Simulation summary

Hf3N4Zr (Pm-3m) / r²SCAN / density of states within about 0.4 eV of the Fermi level: 0.300 states/eV per atom / energy of mixing from HfN and ZrN in the Fm-3m structure: 1.227 meV/atom
Ge2Si2TiZr (F222) / GGA-PBEsol / density of states within about 0.4 eV of the Fermi level: 0.359 states/eV per atom
As2CoMnSr (I-4m2) / vdW-DF (remark: doubtful) / density of states within about 0.4 eV of the Fermi level: 0.713 states/eV per atom / spin polarisation near the Fermi level: -19.40 % / largest spin moment on one atom: 1.781 μB
Hf3N8Nb4Zr (P-6m2) / r²SCAN / density of states within about 0.4 eV of the Fermi level: 0.357 states/eV per atom
Ba2HfNbO6 (P4/mmm), neutral Ba vacancy, calculated in a cell of 30 atoms / GGA-PBEsol / density of states within about 0.4 eV of the Fermi level: 0.091 states/eV per atom
GeSn7 (P-43m) / LDA / density of states within about 0.4 eV of the Fermi level: 0.067 states/eV per atom / shear modulus (Hill average): 28.80 GPa / Young's modulus (Hill average): 71.89 GPa / energy of mixing from Sn and Ge in the Fd-3m structure: 24.76 meV/atom / Poisson's ratio (Hill average): 0.248 / Vickers hardness (empirical estimate): 4.348 GPa
C14 Al2Hf (P6_3/mmc), substitutional Sc on the Hf site, 1 in every 12 substituted / r²SCAN / density of states within about 0.4 eV of the Fermi level: 0.351 states/eV per atom
NiSi2Ti (Pmn2_1), substitutional Hf on the Ti site, with 25% hafnium / GGA-PBE / density of states within about 0.4 eV of the Fermi level: 0.390 states/eV per atom
Hf4Se3Te5 (P3m1) / SCAN / density of states within about 0.4 eV of the Fermi level: 0.199 states/eV per atom
O8PbRu3 (Cmmm), neutral interstitial O, calculated in a cell of 24 atoms / optB88-vdW / density of states within about 0.4 eV of the Fermi level: 0.628 states/eV per atom
CSi3 (Pm), substitutional Al on the Si site (site 9 of 9), 1 in every 18 substituted / GGA-PBEsol / density of states within about 0.4 eV of the Fermi level: 0.129 states/eV per atom
MnO6Sr2Ti (P4/mmm) / GGA-PBEsol (remark: not the ground state; doubtful) / density of states within about 0.4 eV of the Fermi level: 0.118 states/eV per atom / spin polarisation near the Fermi level: 83.71 %
Ag6MgZn (P4/mmm), neutral interstitial Mg, calculated in a cell of 32 atoms / r²SCAN / density of states within about 0.4 eV of the Fermi level: 0.261 states/eV per atom
NiO (I4/mmm), Fe substituting for Ni, under +2.4% of biaxial strain in the (001) plane, 6.25% Fe / GGA-PBE (remark: not the ground state) / density of states within about 0.4 eV of the Fermi level: 0.624 states/eV per atom / spin polarisation near the Fermi level: -30.24 % / net spin moment of the cell: 31.67 μB / largest spin moment on one atom: 3.821 μB
AlB2-type VB2 (P6/mmm) / GGA-PBE / density of states within about 0.4 eV of the Fermi level: 0.406 states/eV per atom / Drude plasma energy (mean over directions): 5.987 eV / Drude plasma energy (in the basal plane): 5.684 eV / Drude plasma energy (along c): 6.550 eV / resistivity times mean free path, ρλ (mean over directions): 7.236 10⁻¹⁶ Ω m² / resistivity times mean free path, ρλ (in the basal plane): 7.819 10⁻¹⁶ Ω m²
NbMoAl10 (R-3), Zn substituting for Al (next to 9 Al and 3 Nb), 10% Zn / r²SCAN / density of states within about 0.4 eV of the Fermi level: 0.376 states/eV per atom
GaIrLi2 (F-43m) / GGA-PBEsol / density of states within about 0.4 eV of the Fermi level: 0.286 states/eV per atom
SnGe4C (P3m1), Ga substituting for Sn, 1 in 4 / GGA-PBE / density of states within about 0.4 eV of the Fermi level: 0.171 states/eV per atom
TlIn3SbBi3 (Amm2) / PW91 / density of states within about 0.4 eV of the Fermi level: 0.414 states/eV per atom
Al4P3Sb (R3m) / optB88-vdW / density of states within about 0.4 eV of the Fermi level: 0.050 states/eV per atom
CHfNW (P3m1), substitutional B on the C site, 1 in every 9 substituted / r2SCAN+SOC / density of states within about 0.4 eV of the Fermi level: 0.385 states/eV per atom
N3NbTaTi (Pmm2) / revPBE / density of states within about 0.4 eV of the Fermi level: 0.433 states/eV per atom
GePt2Si (Pm), neutral Si-on-Ge antisite defect (site 2 of 4), calculated in a cell of 32 atoms / GGA-PBEsol / density of states within about 0.4 eV of the Fermi level: 0.259 states/eV per atom
HfN2Ti (P4/mmm), substitutional As on the N site (next to 4 Hf and 2 Ti), with 12.5% arsenic / BLYP / density of states within about 0.4 eV of the Fermi level: 0.410 states/eV per atom
N5Nb4Ta (P-6m2), substitutional C on the N site (site 3 of 3), with 20% carbon / GGA-PBEsol / density of states within about 0.4 eV of the Fermi level: 0.313 states/eV per atom
CoTa2 (I4/mcm), substitutional Fe on the Co site, 12.5% Fe doping, -1% biaxial strain in the (001) plane / GGA-PBE / density of states within about 0.4 eV of the Fermi level: 0.947 states/eV per atom
C3Hf2Zr (P2/m), substitutional B on the C site (site 1 of 4), with 8.33% boron / GGA-PBE / density of states within about 0.4 eV of the Fermi level: 0.179 states/eV per atom
Pt2Pd4Si3 (Amm2) / RPBE (remark: doubtful) / density of states within about 0.4 eV of the Fermi level: 0.207 states/eV per atom
Ni3Ag3Sn2 (P-4m2), Fe substituting for Ni (site 2 of 3), 8.33% Fe / GGA-PBE / density of states within about 0.4 eV of the Fermi level: 0.556 states/eV per atom / spin polarisation near the Fermi level: -7.61 % / net spin moment of the cell: 2.458 μB / largest spin moment on one atom: 2.379 μB
Y2CuGa8 (Cmmm) / r²SCAN / density of states within about 0.4 eV of the Fermi level: 0.323 states/eV per atom
epsilon-Cu3Sn (Pmmn), substitutional Bi on the Sn site, with 12.5% bismuth / GGA-PBEsol / density of states within about 0.4 eV of the Fermi level: 0.255 states/eV per atom
HgBa2CuO4 (P4/mmm) / WC / density of states within about 0.4 eV of the Fermi level: 0.100 states/eV per atom